[DD-RSH-CAM] rhombohedral LiNbO₃ (R3c), Al_Nb defect (remark: this charge state isn't settled): r_min(Al–O), charge state q = -2 = 1.87 Å, distance of the Al atom from the lattice site, charge -2 = 0.05 Å